We ran PBEsol on a (100) slab of yttrium orthoniobate [No. 4] (d_slab = 5.1 Å) and found that its surface energy is 0.99 J/m2.
When the (10-10) surface of wurtzite MgS [P63mc] (10.5 Å film) is calculated with r²SCAN, the surface energy is 0.64 J/m2.
When the (010) surface of AgAl3 [R-3m] (8.7 Å film) is calculated with PET-OMat-S (machine-learned potential), the surface energy is 0.86 J/m2.
We ran PBE on a (100) slab of HfZrAs4 [No. 31] (d_slab = 7.3 Å) (remark: doubtful: it includes the strain energy of another functional's geometry) and found that its surface energy is 1.15 J/m2.